Computed values

wet-chemical oxidation of silicon by an aqueous HF/H2O2 mixture as modeled at the Si-Si bond of the Si(OH)3-SiH3 cluster, 3 further explicit waters, etchant at 1 mol/L, its parts already together, multistep oxidation by LC-ωPBE-D3(BJ)/SMD//B3LYP-D4 (remark: this method missed its lab check; the change with temperature is unreliable) -> log10 of the Eyring rate constant per bond (s⁻¹) at 80 °C and 1 M preassociated etchant -6.3
aqueous cleavage of the Si-N bond of Si(OSi(OH)3)(OH)2-NHSiH3 (a cluster model of nitride with silica on it) by OH⁻, 3 further explicit waters, etchant at 1 mol/L, associative path by LC-ωPBE-D3(BJ)/SMD//B3LYP-D4 (remark: this method missed its lab check; the change with temperature is unreliable; ωB97M-V's Si-N barriers are far below those from measured etch rates) -> log10 of the Eyring rate constant per bond (s⁻¹) at 80 °C and 1 M etchant 3.7
F⁻-induced Si–C bond scission in the SiCN model cluster Si(NH2)3-CH2SiH3 in water, 3 further explicit waters, etchant at 1 mol/L, associative path by ωB97M-V/C-PCM//B3LYP-D4 (remark: this method missed its lab check; the change with temperature is unreliable) -> log10 of the Eyring rate constant per bond (s⁻¹) at 80 °C and 1 M etchant -10.6
reaction in water in which peracetic acid oxidizes the Si–Si bond of SiH2(OH)–SiH3 (a molecular model of silicon), 3 further explicit waters, etchant at 1 mol/L, multistep oxidation by ωB97M-V/C-PCM//B3LYP-D4 (remark: this method missed its lab check; the change with temperature is unreliable) -> log10 of the Eyring rate constant per bond (s⁻¹) at 80 °C and 1 M etchant -2.3
water attack on a Si(CH2SiH3)2F-CH2SiH3 cluster representing SiC or SiCO with Si–C bond rupture in aqueous medium, 3 further explicit waters, in pure water, associative path by r²SCAN-D4/SMD//B3LYP-D4 (remark: this method missed its lab check; the change with temperature is unreliable) -> log10 of the reaction rate per bond in 1/s from the Eyring equation for pure water at 80 °C -13.6, log10 of the reaction rate per bond in 1/s from the Eyring equation for pure water at 160 °C -10.3
the aqueous cleavage of the Si-O bond of Si(OH)F2-OSiH3 (a cluster model of SiO2) by H2O2 (keeping its O-O bond), 3 further explicit waters, etchant at 1 mol/L, associative path by LC-ωPBE-D3(BJ)/SMD//B3LYP-D4 (remark: this method missed its lab check; the change with temperature is unreliable) -> log10 of the Eyring rate constant per bond (s⁻¹) at 80 °C and 1 M etchant 0.2
Si–Si oxidation reaction between the HO2⁻ anion and the Si(SiH3)F2–SiH3 molecular cluster model of silicon in water, 3 further explicit waters, etchant at 1 mol/L, multistep oxidation by ωB97M-V/C-PCM//B3LYP-D4 (remark: this method missed its lab check; the change with temperature is unreliable) -> log10 of the Eyring rate constant per bond (s⁻¹) at 80 °C and 1 M etchant 8.2
NH3-promoted aqueous-phase hydrolysis of the Ga-N linkage in the Ga(OH)2(H2O)-NHGa(OH)2(H2O) cluster representing GaN, 3 further explicit waters, etchant at 1 mol/L, hydrolysis by LC-ωPBE-D3(BJ)/SMD//B3LYP-D4 (remark: this method missed its lab check; the change with temperature is unreliable; the metal has fewer neighbors than in many solids, so may react far more easily than its film; the metal may hold too few waters; ωB97M-V's barriers on metals are below measured ones; forms with a further bridge, which can be much lower, were left out) -> log10 of the Eyring rate constant per bond (s⁻¹) at 80 °C and 1 M etchant 2.4
aq. Br2 oxidation of Ge(SiH3)(OH)2-SiH3 (Ge-Si bond, SiGe cluster model), 3 further explicit waters, etchant at 1 mol/L, one-step oxidation by r²SCAN-D4/SMD//B3LYP-D4 (remark: this method missed its lab check; the change with temperature is unreliable; ωB97M-V's barriers for Ge and SiGe are far above those from measured etch rates) -> log10 of the Eyring rate constant per bond (s⁻¹) at 80 °C and 1 M etchant 4.3
aqueous reaction Si(NH2)2F-NH2 + F⁻ (Si–N cleavage, SiN_x cluster model), 3 further explicit waters, etchant at 1 mol/L, associative path by ωB97M-V/C-PCM//B3LYP-D4 (remark: this method missed its lab check; the change with temperature is unreliable; ωB97M-V's Si-N barriers are far below those from measured etch rates) -> log10 of the Eyring rate constant per bond (s⁻¹) at 80 °C and 1 M etchant -0.6
the aqueous oxidation of the Si-H bond of SiH2(GeH3)-H (a cluster model of SiGe) by H2O2, 3 further explicit waters, etchant at 1 mol/L, multistep oxidation by LC-ωPBE-D3(BJ)/SMD//B3LYP-D4 (remark: this method missed its lab check; the change with temperature is unreliable) -> log10 of the Eyring rate constant per bond (s⁻¹) at 80 °C and 1 M etchant -12.2
the aqueous cleavage of the Si-N bond of Si(OH)2-NH in the ring Si(OH)2NH(SiH2NH)2 (a cluster model of silicon nitride) by acid hydrolysis with H3O⁺, 3 further explicit waters, etchant at 1 mol/L, associative path by r²SCAN-D4/SMD//B3LYP-D4 (remark: this method missed its lab check; the change with temperature is unreliable; ωB97M-V's Si-N barriers are far below those from measured etch rates) -> log10 of the Eyring rate constant per bond (s⁻¹) at 80 °C and 1 M etchant 5.4, log10 of the Eyring rate constant per bond (s⁻¹) at 160 °C and 1 M etchant 4.6
the aqueous cleavage of the Si-O bond of Si(CH3)(OH)2-OSiH3 (a cluster model of a low-k organosilicate) by water, 3 further explicit waters, in pure water, associative path by DLPNO-CCSD(T)/CBS//B3LYP-D4 plus ωB97M-V/SMD solvation (remark: this method missed its lab check; the change with temperature is unreliable) -> log10 of the reaction rate per bond in 1/s from the Eyring equation for pure water at 80 °C -6.1, log10 of the reaction rate per bond in 1/s from the Eyring equation for pure water at 160 °C -4.4
OH⁻ attack on a SiH(GeH3)2-GeH3 cluster representing SiGe with Si–Ge bond rupture in aqueous medium, 3 further explicit waters, etchant at 1 mol/L, associative path by ωB97M-V/C-PCM//B3LYP-D4 (remark: this method missed its lab check; the change with temperature is unreliable; ωB97M-V's barriers for Ge and SiGe are far above those from measured etch rates) -> log10 of the Eyring rate constant per bond (s⁻¹) at 80 °C and 1 M etchant 4.9
Si-Si oxidation by HO2⁻(aq) at SiH2-Si (edge of H-passivated Si10 cage, Si(100) cluster model), 3 further explicit waters, etchant at 1 mol/L, multistep oxidation by r²SCAN-D4/SMD//B3LYP-D4 (remark: this method missed its lab check; the change with temperature is unreliable) -> log10 of the Eyring rate constant per bond (s⁻¹) at 80 °C and 1 M etchant 6.8
aqueous cleavage of the B-O bond of B(OH)2-OSi(OH)3 (a cluster model of borosilicate glass) by HF2⁻ with NH4⁺, 3 further explicit waters, etchant at 1 mol/L, its parts already together, associative path by r²SCAN-D4/SMD//B3LYP-D4 (remark: this method missed its lab check; the change with temperature is unreliable) -> log10 of the Eyring rate constant per bond (s⁻¹) at 80 °C and 1 M preassociated etchant 6.5
the aqueous cleavage of the Si-Si bond of Si(OH)-Si across the dimer of a nine-atom cage cut from Si(100) and capped with H (a cluster model of silicon) by HF, 3 further explicit waters, etchant at 1 mol/L, associative path by PBE0-D3(BJ)/SMD//B3LYP-D4 (remark: this method missed its lab check; the change with temperature is unreliable) -> log10 of the Eyring rate constant per bond (s⁻¹) at 80 °C and 1 M etchant 2.1
the aqueous cleavage of the Hf-O bond of Hf(OH)3-OHf(OH)3 (a cluster model of HfO2) by HF with H3O⁺, 3 further explicit waters, etchant at 1 mol/L, its parts already together, a path on which the metal first binds the new group by r²SCAN-D4/SMD//B3LYP-D4 (remark: this method missed its lab check; the change with temperature is unreliable; the metal has fewer neighbors than in many solids, so may react far more easily than its film; the metal may hold too few waters; ωB97M-V's barriers on metals are below measured ones; forms with a further bridge, which can be much lower, were left out) -> log10 of the Eyring rate constant per bond (s⁻¹) at 80 °C and 1 M preassociated etchant 3.8
reaction in which peracetic acid oxidizes the Si–Sn bond of the SiGeSn model cluster SiF3–SnH3 in water, 3 further explicit waters, etchant at 1 mol/L, multistep oxidation by r²SCAN-D4/SMD//B3LYP-D4 (remark: this method missed its lab check; the change with temperature is unreliable) -> log10 of the Eyring rate constant per bond (s⁻¹) at 80 °C and 1 M etchant 7.5
Ge–O bond cleavage in GeH2(SiH3)-OH (a cluster model of SiGe) by H3PO4 in aqueous solution, 3 further explicit waters, etchant at 1 mol/L, associative path by LC-ωPBE-D3(BJ)/SMD//B3LYP-D4 (remark: this method missed its lab check; the change with temperature is unreliable) -> log10 of the Eyring rate constant per bond (s⁻¹) at 80 °C and 1 M etchant 4.7, log10 of the Eyring rate constant per bond (s⁻¹) at 160 °C and 1 M etchant 4.5
In–O bond cleavage in In(OH)2(H2O)-OIn(OH)2(H2O) (a cluster model of In2O3) by HF in aqueous solution, 3 further explicit waters, etchant at 1 mol/L, a path on which the metal first binds the new group by LC-ωPBE-D3(BJ)/SMD//B3LYP-D4 (remark: this method missed its lab check; the change with temperature is unreliable; the metal has fewer neighbors than in many solids, so may react far more easily than its film; the metal may hold too few waters; ωB97M-V's barriers on metals are below measured ones; forms with a further bridge, which can be much lower, were left out) -> log10 of the Eyring rate constant per bond (s⁻¹) at 80 °C and 1 M etchant 4.8
aqueous cleavage of the Si-Si bond of SiH2-SiH2 in the ring SiH2(SiH2)5 (a cluster model of amorphous silicon) by water, 3 further explicit waters, in pure water, associative path by ωB97M-V/C-PCM//B3LYP-D4 (remark: this method missed its lab check; the change with temperature is unreliable) -> log10 of the reaction rate per bond in 1/s from the Eyring equation for pure water at 80 °C -9.9, log10 of the reaction rate per bond in 1/s from the Eyring equation for pure water at 160 °C -7.2
the aqueous cleavage of the In-P bond of InCl2(H2O)-PH2 (a cluster model of InP) by acid hydrolysis with H3O⁺, 3 further explicit waters, etchant at 1 mol/L, hydrolysis by PBE0-D3(BJ)/SMD//B3LYP-D4 (remark: this method missed its lab check; the change with temperature is unreliable; the metal has fewer neighbors than in many solids, so may react far more easily than its film; the metal may hold too few waters; ωB97M-V's barriers on metals are below measured ones) -> log10 of the Eyring rate constant per bond (s⁻¹) at 80 °C and 1 M etchant 1.9, log10 of the Eyring rate constant per bond (s⁻¹) at 160 °C and 1 M etchant 1.9
aqueous cleavage of the Si-O bond of SiF3-OSi(CH3)3 (a cluster model of a silylated oxide or low-k film) by water (helped by H3PO4), 3 further explicit waters, etchant at 1 mol/L, associative path by ωB97M-V/C-PCM//B3LYP-D4 (remark: this method missed its lab check; the change with temperature is unreliable) -> log10 of the Eyring rate constant per bond (s⁻¹) at 80 °C and 1 M etchant 0.3, log10 of the Eyring rate constant per bond (s⁻¹) at 160 °C and 1 M etchant 0.5